Simulation summary

amorphous In-Ga-Zn oxide (In:Ga:Zn = 5:1:3), O atom (bonded to 4 In; 3.60 Å from the defect) at interstitial H (charge +1; as a hydroxyl; nearest metals In at 2.5 Å, In at 2.6 Å, In at 2.7 Å, In at 2.7 Å and In at 3.0 Å) / LAK on r2SCAN geometries (remark: such values missed their lab check; a learned potential made the glass) / NQCC C_Q for ¹⁷O: -2.79 MHz
low-density amorphous structure of InGaZnO4 at 5.24 grams per cubic centimetre, O atom (of a hydroxyl; neighbours Ga at 2.00 Å (which has 5 O), In at 2.16 Å (5 O); H at 0.974 Å; 0.97 Å from the defect) at interstitial H (charge -1; as a hydroxyl; nearest metals Ga at 2.5 Å, Ga at 2.7 Å, In at 2.7 Å, Ga at 3.3 Å and Zn at 3.3 Å) / LAK on r2SCAN geometries (remark: such values missed their lab check; a learned potential made the glass; metals trap two of the electrons, and in HSE06 such forms are almost never as stable as charge +1; includes a lasting rearrangement of the glass) / NQCC C_Q for ¹⁷O: -6.12 MHz / asymmetry η_Q of the quadrupole coupling tensor: 0.77
amorphous In-Ga-Zn oxide (In:Ga:Zn = 5:1:6), O atom (bonded to 2 In, 1 Ga and 1 Zn; 2.59 Å from the defect) at an O vacancy (charge 0; the missing O was bonded to 1 In, 1 Ga and 2 Zn; nearest metals Ga at 1.7 Å, In at 1.8 Å, Zn at 1.9 Å, Zn at 2.8 Å and Zn at 2.9 Å) / LAK on r2SCAN geometries (remark: such values missed their lab check; a learned potential made the glass) / NQCC C_Q for ¹⁷O: -1.76 MHz
amorphous oxide of In and Zn in the atomic ratio 5:1, O atom (bonded to 4 In; 2.39 Å from the defect) at an O vacancy holding one H (charge +1; as H on metal; the missing O was bonded to 4 In; nearest metals In at 2.2 Å, In at 2.3 Å, In at 2.5 Å, In at 2.7 Å and Zn at 2.9 Å) / DFT-r2SCAN (remark: such values missed their lab check; a learned potential made the glass) / NQCC C_Q for ¹⁷O: 2.43 MHz / asymmetry η_Q of the quadrupole coupling tensor: 0.41
amorphous oxide of In and Zn in the atomic ratio 1:1, O atom (bonded to 3 In and 1 Zn at 1.94 to 2.21 Å), pristine structure from quench run 1 / r2SCAN with semicore states (remark: such values missed their lab check; a learned potential made the glass) / NQCC C_Q for ¹⁷O: 1.47 MHz
amorphous In-Ga-Zn oxide (In:Ga:Zn = 1:3:2), O atom (bonded to 2 In and 1 Zn; 2.97 Å from the defect) at an O vacancy (charge 0; the missing O was bonded to 2 Ga and 1 Zn; nearest metals Ga at 1.5 Å, Ga at 1.8 Å, Zn at 2.7 Å, Ga at 3.4 Å and Zn at 3.5 Å) / DFT-r2SCAN (remark: such values missed their lab check; a learned potential made the glass) / NQCC C_Q for ¹⁷O: 4.41 MHz / asymmetry η_Q of the quadrupole coupling tensor: 0.14
amorphous oxide of In and Ga in the atomic ratio 3:1, O atom (bonded to 3 In and 1 Ga; 2.82 Å from the defect) at interstitial H (charge -1; as a hydroxyl; nearest metals In at 2.5 Å, In at 2.5 Å, In at 2.8 Å, In at 3.0 Å and In at 3.1 Å) / LAK on r2SCAN geometries (remark: such values missed their lab check; a learned potential made the glass; it may ionize in a larger cell; metals trap two of the electrons, and in HSE06 such forms are almost never as stable as charge +1; includes a lasting rearrangement of the glass) / NQCC C_Q for ¹⁷O: -2.60 MHz
amorphous oxide of In and Ga in the atomic ratio 1:1, O atom (bonded to 3 Ga; 2.65 Å from the defect) at interstitial H (charge +1; as a hydroxyl; nearest metals Ga at 2.3 Å, Ga at 2.3 Å, Ga at 2.5 Å, Ga at 2.9 Å and In at 3.2 Å) / DFT-r2SCAN (remark: such values missed their lab check; a learned potential made the glass) / NQCC C_Q for ¹⁷O: 5.57 MHz / asymmetry η_Q of the quadrupole coupling tensor: 0.24